Ga3P2As (space group P3m1, no. 156), (11-20) slab, 7.9 Å film
functional: DFT (PBE)
computed band gap: 1.2 eV